Calculated properties

compound	case	method	remark	energy of adsorption from half an isolated Al2Cl6 molecule [eV]
AlCl3/α-quartz SiO2(0001) (bare, Si–O–Si-terminated)	coverage 0.70 × 10¹⁴ cm⁻², molecular state	HSE06-D3//r2SCAN+rVV10	not checked against measurements	-0.13
AlCl3 adsorbed on GaN(0001), with H on three in four of the top Ga atoms	coverage 0.95 × 10¹⁴ cm⁻², molecular state	RPBE-D3//r2SCAN+rVV10	not checked against measurements; partly dissociated, with a bond stretched by over 18%; the slab has an unscreened polarization field; a bond of the surface opens	-1.40